Ta2ZrHfSi2 in I4mm, No. 107, (100) slab, 5.7 Å thick film
functional: BEEF-vdW
surface energy: 2.52 J m-2

Pd2TeSe3 in Pc, neutral Se-on-Pd antisite (next to 4 Se and 2 Te), 24-atom cell, from the pure elements
functional: HSE
remark: doubtful: it includes the strain energy of another functional's geometry
formation energy: 2.82 eV

NiPd in C2/m, No. 12
functional: WC
calculated bandgap energy: 0.00 eV

ZrIBr2 in Amm2, No. 38, Te_Br defect (site 1 of 3), substituted fraction x = 1/16
functional: rVV10
energy of substitution: 1.12 eV

SnIn2Br2I2 in C2/m, No. 12, (110) slab, 12.4 Å thick film
functional: HSEsol
remark: doubtful: it includes the strain energy of another functional's geometry
surface energy: 0.12 J m-2

Cd3Hg3S5Te in P3m1, neutral Cd-on-Hg antisite (site 1 of 3), 36-atom cell, from the pure elements
functional: r2SCAN+D3(BJ)-ATM+SOC
remark: doubtful: it includes the strain energy of another functional's geometry
formation energy: -1.09 eV

GeSb4Se7 in P-3m1, No. 164, I_Se defect (site 1 of 4), substituted fraction x = 1/21
functional: HSE
calculated electronic gap between occupied and empty levels: 0.000 eV

Sn2S3Te in Pmc2_1, No. 26
functional: rVV10
DOS near EF (about ±0.4 eV): 0.227 states/eV per atom